crystal & symmetry & system & theory & remark & result \\
\hline
AgCd2GaS4 & Pmn21 & -4.5% biaxial strain in the (001) plane & GGA-PBEsol & - & hole mass (harmonic mean over directions) 0.358 m_e; energy relative to the unstrained cell 30.70 meV/atom; mean in-plane stress, positive in tension -4.624 GPa \\
Na4BaAs2 & R-3m & +3% biaxial strain in the (10-10) plane & r²SCAN & - & hole mass (harmonic mean over directions) 0.358 m_e; energy relative to the unstrained cell 8.577 meV/atom; mean in-plane stress, positive in tension 1.577 GPa \\
rhombohedral NiAg₂Mn₂O₆ & R3̄, No. 148 & - & GGA-PBEsol & not the ground state; doubtful & hole mass (harmonic mean over directions) 4.800 m_e \\
CsCl-type strontium oxide & - & - & GGA-PBEsol & doubtful & hole mass (harmonic mean over directions) 0.737 m_e \\
Ca4BiS2Cl & I4/mmm & - & OFR2 & - & hole mass (harmonic mean over directions) 0.401 m_e \\
monoclinic Y₄GaAlN₆ & C2/m, No. 12 & constrained to the Y₄GaScN₆ lattice & r²SCAN & - & hole mass (harmonic mean over directions) 0.475 m_e \\
trigonal Sn₃Cl₄Br₂ & P3̄m1, No. 164 & - & SCAN+rVV10 & - & hole mass (harmonic mean over directions) 1.842 m_e \\
monoclinic Ag₂HgSiSeTe₃ & Cm, No. 8 & - & r²SCAN & - & hole mass (harmonic mean over directions) 0.184 m_e \\
triclinic C₆H₅FN₂ & P1̄, No. 2 & - & HSE06+D3(BJ) & doubtful & hole mass (harmonic mean over directions) 3.933 m_e \\
In₂SeS & - & two-dimensional (2D) nanosheet & r²SCAN & - & hole mass (harmonic mean over directions) 3.823 m_e \\
monoclinic Li₃BiO₄ & P2/c, No. 13 & - & SOGGA11 & doubtful & hole mass (harmonic mean over directions) 1.916 m_e \\
NaHS & Cmme & - & rev-vdW-DF2 & doubtful: it relaxed to a cell whose proportions differ from the given one's by over 8% & hole mass (harmonic mean over directions) 1.401 m_e \\
rhombohedral K₂CdSnI₆ & R3, No. 146 & under biaxial strain of +2% in the (0001) plane & GLLB-SC & - & hole mass (harmonic mean over directions) 0.830 m_e \\
hexagonal tungsten ditelluride (WTe₂) & P6̄m2, No. 187 & under biaxial strain of -1.5% in the (0001) plane & TASK & - & hole mass (harmonic mean over directions) 0.600 m_e \\
tetragonal Ba₃Hf₂S₇ & I4/mmm, No. 139 & under +1.2% shear between [110] and [001] & r²SCAN & - & hole mass (harmonic mean over directions) 0.815 m_e; energy relative to the unstrained cell 0.322 meV/atom; shear stress 0.324 GPa \\
rhombohedral Cs₂Rb₂KCuP₂ & R3̄m, No. 166 & - & GGA-PBEsol & - & hole mass (harmonic mean over directions) 1.296 m_e \\